Computed values

CdZn3S3Se (Amm2) by Stillinger-Weber (force field) -> bulk modulus 80 GPa
Ni3Li (Pmm2) by PBEsol -> energy of formation 0.02 eV/atom
GaBN2 (P-4m2) by MACE-MPA-0 (machine-learned potential) (remark: without LO-TO splitting) -> top optical phonon 873 cm-1
GaAsS4 (I-4) by LDA -> volume 21.8 Å³/atom
K2TaAlO6 (Fm-3m), -3% uniaxial strain along [001] by PBEsol -> density of states within about 0.2 eV of the Fermi level 0.603 states/eV per atom, energy relative to the unstrained cell 9.665 meV/atom, uniaxial stress, positive in tension -9.188 GPa
Sb2InSe4Cl (C2/m) by PBEsol -> energy of formation -0.44 eV/atom
C4H8N2O3 (P21), under an applied pressure of 3 GPa by SCAN -> mean electron mass 2.65 m_e
MnPt7 (I4/mmm) by v2-sregTM -> density of states within about 0.2 eV of the Fermi level 1.008 states/eV per atom, spin polarisation near the Fermi level 19.85 %, largest spin moment on one atom 3.839 μB
Sc2SeTe2 (R-3m) by HISS+SOC -> theoretical smallest direct gap 1.825 eV
stannite copper zinc germanium sulfide (I-42m) by HSE06 -> theoretical smallest direct gap 1.770 eV; vs measured: band gap = 2.25 eV (stannite, 300 K, direct)
Mg2SnHg2S5 (R3m), under an applied pressure of 12 GPa by revTPSS -> density of states within about 0.2 eV of the Fermi level 0.139 states/eV per atom
C34H16 (P21/c), -2.25% biaxial strain parallel to (001) by r2SCAN+D3(BJ) -> theoretical band gap 1.44 eV
SnSc2Te4 (R3m) by SevenNet-l3i5 (machine-learned potential) (remark: doubtful: it includes the strain energy of another functional's geometry) -> energy relative to the I-4m2 structure -51.15 meV/atom
C4F6 (R-3m), at 6 GPa by HSE06+BSE -> binding energy of the lowest direct exciton 4.198 eV, energy of the lowest bright exciton 6.178 eV, refractive index at 589 nm with excitons 1.579
lithium disulfide (P63/mmc) by vdW-DF3-opt1 -> mean electron mass 0.51 m_e
Nb4GaTe8 (F-43m) by TM -> density of states within about 0.4 eV of the Fermi level 0.607 states/eV per atom